Calculated properties

| Compound | Space group | Case | Method | Remark | Result |
|---|---|---|---|---|---|
| additional Br atom in a-Ti37Al27C36 | - | in one cell, at the highest saddle of the easiest endless path, with nearby atoms Al 2.35, Ti 2.44, Al 2.60, Ti 2.64, Al 2.69 Å away | r²SCAN | a learned potential made the glass | Bader charge of Br -1.09 e; rough partial volume of Br 28.8 Å³; largest displacement of a host atom (one of Al) 1.66 Å |
| Ta2N (ditantalum nitride) | P-31m | Br(i) diffusion, highest saddle point for 3D diffusion, Br coordinated by 5 Ta and 3 N, host Ta displaced from lattice sites | r²SCAN | - | Bader charge of Br -0.64 e; Bader volume of Br 15.6 Å³ |
| IrSi (iridium monosilicide) | Pnma | Br bound to the Ir vacancy, Br adjacent to 6 Si and 1 Ir | r²SCAN | - | Bader charge of Br -0.62 e; Bader volume of Br 19.1 Å³ |